DFT results

| formula | symmetry | functional | modulus of elasticity in shear [GPa] | elastic modulus [GPa] |
|---|---|---|---|---|
| SnGa₃Ag₄Sc₈ | #123 | r2SCAN meta-GGA | 39 | 101 |
| ScBi₁₆GdAs₆Te₁₈ | #1 | r2SCAN+rVV10 | 19 | 48 |